Calculated properties

tetragonal Cu₂ZrTi (No. 99) / MACE-MPA-0 (machine-learned potential) / Hill shear modulus 49.39 GPa / Young's modulus E in the Hill approximation 130.1 GPa / second-order elastic constant C11 154.7 GPa / second-order elastic constant C12 99.99 GPa / second-order elastic constant C13 98.92 GPa / second-order elastic constant C33 161.7 GPa
tetragonal PtSr₃O₄ (No. 139) / PBEsol / Hill shear modulus 39.83 GPa / Young's modulus E in the Hill approximation 106.0 GPa / second-order elastic constant C11 267.6 GPa / second-order elastic constant C12 137.7 GPa / second-order elastic constant C13 21.30 GPa
orthorhombic Hg₄SSeTe₂ (No. 38) / Stillinger-Weber (force field) / Hill shear modulus 16.36 GPa / Young's modulus E in the Hill approximation 44.15 GPa / Poisson's ratio (Voigt–Reuss–Hill average) 0.349 / aggregate compressional wave velocity V_P 2.954 km s⁻¹ / shear sound speed (polycrystalline) 1.421 km s⁻¹ / Debye temperature from elastic wave velocities 153.2 K
trigonal RhLiAgNaH₆ (No. 156) / PET-OMat-S (machine-learned potential) / Hill shear modulus 14.15 GPa / Young's modulus E in the Hill approximation 34.09 GPa / highest Gamma-point phonon wavenumber of the calculated cell 1866 cm⁻¹ / Poisson's ratio (Voigt–Reuss–Hill average) 0.205
MgMoN2 (P63/mmc), at 12 GPa / PET-OMAD-S (machine-learned potential) / Hill shear modulus 223.3 GPa / Young's modulus E in the Hill approximation 538.9 GPa / second-order elastic constant C11 625.0 GPa / second-order elastic constant C12 186.5 GPa / second-order elastic constant C13 131.8 GPa / second-order elastic constant C33 608.8 GPa
monoclinic Ni₃Pt₆CoFe₂ (No. 12) / EAM (force field) / Hill shear modulus 56.93 GPa / Young's modulus E in the Hill approximation 157.0 GPa / highest Gamma-point phonon wavenumber of the calculated cell 242.4 cm⁻¹ / energy relative to the composition-weighted average of FePt₂Ni and CoPt₂Ni in their P4/mmm forms -2.640 meV per atom / Poisson's ratio (Voigt–Reuss–Hill average) 0.379 / aggregate compressional wave velocity V_P 4.206 km s⁻¹
monoclinic Mg₄PbS₃Se₂ (No. 12) / PET-OMat-S (machine-learned potential) / Hill shear modulus 33.43 GPa / Young's modulus E in the Hill approximation 82.61 GPa / Poisson's ratio (Voigt–Reuss–Hill average) 0.235 / aggregate compressional wave velocity V_P 4.686 km s⁻¹ / shear sound speed (polycrystalline) 2.756 km s⁻¹ / Debye temperature from elastic wave velocities 329.2 K
AuAlI4 (I-4) / PBEsol / Hill shear modulus 6.12 GPa / Young's modulus E in the Hill approximation 15.03 GPa / second-order elastic constant C11 13.89 GPa / second-order elastic constant C12 3.67 GPa / second-order elastic constant C13 8.36 GPa